First-principles data

1. CeAg2KCl8 (P-1): r²SCAN+rVV10 net magnetization 0.00 μB/atom
2. Lu-123 (Ba$_2$LuCu$_3$O$_7$): DFT (r2SCAN) net magnetization 0.00 μB/atom
3. Ca2CuRuO6 (C2): r²SCAN+U net magnetization 0.10 μB/atom
4. Cr-Ir-Pt compound CrIrPt (I4mm, #107): DFT (r2SCAN) net magnetization 0.00 μB/atom
5. iron boride (Fe$_3$B$_2$) (P4/mbm, #127): DFT (r2SCAN) net magnetization 1.44 μB/atom
6. UCr2Rb2Te6 (C2/m): r²SCAN+rVV10 net magnetization 0.73 μB/atom
7. HfZr2Co2Pd2As4 (Pm): DFT (r2SCAN) net magnetization 0.00 μB/atom
8. Nb-Co-Ni-Ru compound NbCoNiRu (Pmmm, #47): DFT (r2SCAN) net magnetization 0.38 μB/atom